DFT results

Compound  Symmetry  Method  Remark  Mean atomic volume [A^3/atom]
monoclinic CoSi₂Zr₂  C2/m  r²SCAN  -  15.9
hexagonal Ir₂NiSi₃Ti₃  P-62m  GGA-PBEsol  -  13.6
Sr2FeReO6  I4/m  GGA-PBEsol  doubtful  12.0
FrZnI3  Cmc21  PET-MAD-S 1.6 (machine-learned potential)  doubtful: it relaxed to a cell whose proportions differ from the given one's by over 8%  44.8